| crystal | symmetry | system | method | shearing stress (τ) [GPa] |
|---|---|---|---|---|
| La2Ir3NiP4 | P-4m2, No. 115 | +1.2% shear strain between [110] and [001] | DFT (r2SCAN) | 1.069 |
| Ru7Al | Fm-3m, No. 225 | +2.25% shear strain between [110] and [001] | DFT (r2SCAN) | 4.071 |
| CdPt5Pd2 | I4/mmm, No. 139 | +3.6% shear strain between [001] and [100] | MACE-MPA-0 (machine-learned potential) | 2.984 |
| AuIn2 | Fm-3m | +3.6% shear strain between [001] and [110] | DFT (r2SCAN) | 0.759 |